r2SCAN meta-GGA run on barium lithium copper arsenide Ba2LiCuAs2 (C2/m), 1 + 1 superlattice finished: conduction-band effective mass = 0.26 mₑ
DFT (PBEsol) run on hafnium iridium palladium silicide Hf2IrPdSi2 (P2_1/c), 2 + 2 superlattice finished: average volume per atom = 15.6 A^3/atom
HSE06 hybrid DFT run on intermetallic LiPdAu (Imma), 1 + 1 superlattice finished: DOS within ~0.4 eV of E_F = 0.252 states/eV per atom
r2SCAN+D3(BJ) run on BSe, sheet, two layers, turned 180°, Se over a hollow finished: calculated minimum vertical band gap = 3.285 eV